First-principles data

At the LDA (VWN) level, CoMgMnPt in F-43m shows a calculated band gap of 0.00 eV.

At the r2SCAN level, Ag₂O₆PV in C2/m shows a calculated band gap of 1.91 eV.

At the MGGAC level, AsHgIn in C2/m (-1.2% strain applied along the [001] axis) shows a DOS within ~0.2 eV of EF of 0.324 states/eV per atom.

At the MACE-MPA-0 (machine-learned potential) level, CoTa₅ in P4/mmm shows a Voigt–Reuss–Hill shear modulus of 44.08 GPa, a VRH-averaged elastic modulus E of 123.4 GPa, a C11 of 278.2 GPa, a C12 of 204.9 GPa, a C13 of 154.1 GPa and a C33 of 273.2 GPa.

According to r2SCAN+SOC, N₂WZn in P6₃/mmc has an electron band mass of 0.47 m_0.

At the HSE06+D3(BJ) level, C₅₄H₅₈Ge₂ in P-1 (remark: doubtful: it includes the strain energy of another functional's geometry) shows a formation enthalpy of -0.04 eV/atom.

At the r2SCAN level, In₄IrSc₅ in P4/mmm (-1% (001) biaxial strain) shows a V/N of 21.2 A^3/atom.

At the PBEsol level, O₃Sr₂Y in P-3m1 (P-3m1 chemical order, 17% hetero-pairs) shows a DOS within ~0.4 eV of EF of 0.197 states/eV per atom, a Voigt–Reuss–Hill shear modulus of 68.73 GPa, a VRH-averaged elastic modulus E of 170.9 GPa, a C11 of 195.1 GPa, a C12 of 64.39 GPa and a C13 of 69.17 GPa.